Nb2Zr2HfN5 (space group R3m), pressurized to 12 GPa
functional: DFT-PBE
electronic density of states near the Fermi level (within about 0.2 eV): 0.345 states/eV per atom

PtCoNi6 (space group R-3m)
functional: DFT-PBE
electronic density of states near the Fermi level (within about 0.2 eV): 1.478 states/eV per atom
near-E_F spin polarization: -61.49 %
maximum spin magnetic moment on a single atom: 1.928 μB

Ni2GeSi (space group Pmn21)
functional: MS2
electronic density of states near the Fermi level (within about 0.2 eV): 0.276 states/eV per atom

Ba2TiSnO6 (space group P4/mmm), +2.4% uniaxial strain along [001], other dimensions held
functional: DFT (r2SCAN)
avg. NN distance r_NN: 2.190 angstrom
minimum distance from Ti to its nearest neighbors: 1.979 angstrom
d_max from Ti to its first coordination shell: 2.088 angstrom

chromium(II) bromide (CrBr2) (space group C2/m), pressurized to 1.5 GPa
functional: PBEsol0
remark: not the ground state
maximum spin magnetic moment on a single atom: 3.799 μB

Hg2Zn2S3Te (space group P3m1)
functional: DFT-PBE
unit cell dimension a: 4.132 angstrom
unit-cell parameter c: 13.90 angstrom
mass per unit volume: 6.108 g cm⁻³
avg. NN distance r_NN: 2.497 angstrom
minimum distance from Zn to its nearest neighbors: 2.367 angstrom
d_max from Zn to its first coordination shell: 2.675 angstrom

NbTaTiN3 (space group C2/c)
functional: DFT-PBE
formation energy from the elements: -1.22 eV per atom

β-silver telluride
functional: DFT-PBE
remark: doubtful
electronic density of states near the Fermi level (within about 0.4 eV): 0.079 states/eV per atom

CoMnAs4 (space group P2/m), +2% (001) biaxial strain
functional: SevenNet-0 (machine-learned potential)
average volume per atom: 15.9 Å³/atom

VTa3C4 (space group Pm-3m)
functional: DFT-PBEsol
electronic density of states near the Fermi level (within about 0.2 eV): 0.423 states/eV per atom

SnTiS4 (space group P-3m1)
functional: r²SCAN+rVV10
calculated smallest direct gap: 0.730 eV

Ag3Cd2Eu (space group Cmmm), in the EuAg3Au2 lattice
functional: DFT-PBEsol
avg. NN distance r_NN: 2.836 angstrom
average nearest-neighbor distance at the 8-coordinate Cd site: 2.786 angstrom

Mn2CoFeB4 (space group Pm)
functional: SevenNet-l3i5 (machine-learned potential)
remark: without LO-TO splitting
highest phonon wavenumber at q = 0 (without LO–TO splitting): 657 cm⁻¹

Zn2PH (space group P-6m2), pressurized to 6 GPa
functional: TPSS
electronic density of states near the Fermi level (within about 0.2 eV): 0.042 states/eV per atom

Ge3Si (space group Cm), +1.5% (001) biaxial strain
functional: GFN1-xTB (tight binding)
remark: doubtful: the gap is so narrow that the bands may be crossed or inverted
calculated VBM–CBM gap: 0.05 eV

ZrHfSr2O6 (space group I4/m)
functional: PBE0
calculated VBM–CBM gap: 6.21 eV

Cs2NaAlH6 (space group Fm-3m)
functional: DFT-PBEsol
average volume per atom: 15.2 Å³/atom

Mg3In3Si2 (space group Pm)
functional: PET-MAD-S 1.6 (machine-learned potential)
formation energy from the elements: 0.09 eV per atom

Zn3Mg2O5 (space group R3m), -3% [0001] uniaxial strain, lateral dimensions fixed
functional: mBJ
calculated smallest direct gap: 3.144 eV
measured: Zn0.6Mg0.4O (alloy, wurtzite, P63mc): optical gap 4.35 eV (film, 298 K, direct-gap plot, excitonic edge, barrier layer, optical transmittance)

Ga3ScO6 (space group Cm)
functional: hybrid DFT (HSE06)
calculated VBM–CBM gap: 4.56 eV

MnCs2Te2 (space group Ibam)
functional: hybrid DFT (HSE06)
calculated VBM–CBM gap: 2.67 eV

HZO (HfZrO4) (space group P-4m2), +0.5% (001) biaxial strain
functional: DFT-PBEsol
ε_zz (z normal to the (001) plane): -0.205 %

CdLiCsF4 (space group P4/mmm)
functional: r²SCAN+rVV10
electron effective mass m*: 0.57 m₀

NbLaBa2O6 (space group C2/m), +3% [001] uniaxial strain, lateral dimensions fixed
functional: HSE06@PBE
calculated VBM–CBM gap: 4.91 eV